| formula | symmetry | theory | result |
|---|---|---|---|
| ScCrW4 | Cm | r2SCAN | shortest Sc–neighbor distance in the first coordination shell 2.767 angstrom; longest Sc–neighbour distance in the first coordination sphere 3.241 angstrom |
| Sc6S2Se2Te5 | C2/m | HSE06+D3 | shortest Sc–neighbor distance in the first coordination shell 2.452 angstrom |